According to r²SCAN+rVV10, CF2 adsorbed on the clean m-HfO2(001) surface (coverage 0.95 per nm², reacted: split into CF (on Hf and O) and F (on Hf), 1 C-F bond opened) (remark: the surface is metastable, as it has a lower form) has a nonlocal vdW term of the adsorption energy of -0.27 eV.